Computed values

## 4H-CSi, H at an interstitial site next to a vacant Si site (Hᵢ–Vac_{Si}), 4H polytype, charge -2, spin 1/2, on the quasi-cubic site of Si, about C1 symmetry, nucleus: C with 3 Si at 1.78 to 1.79 Å, 3.39 Å from the atom with the most spin
HSE06 results
isotropic HFCC for ¹³C: 14.3 MHz
dipolar part of the ¹³C hyperfine interaction, (A∥ − A_iso)/2: 5.34 MHz
spin density integrated over the atom's Voronoi cell: 0.054 electrons
s contribution to the site's PAW-sphere spin magnetisation: 0.003 electrons
p-orbital spin population in the atom's PAW sphere: 0.029 electrons

## C (space group Fd-3m), vacancy of C, charge -1, spin 3/2, about Td symmetry, nucleus: C with 4 C at 1.50 to 1.55 Å, 1.5 Å from the atom with the most spin, mean of 12 alike
HSE06 results
isotropic HFCC for ¹³C: -5.90 MHz
dipolar part of the ¹³C hyperfine interaction, (A∥ − A_iso)/2: 0.75 MHz
spin density integrated over the atom's Voronoi cell: 0.000 electrons
s contribution to the site's PAW-sphere spin magnetisation: -0.003 electrons
p-orbital spin population in the atom's PAW sphere: -0.010 electrons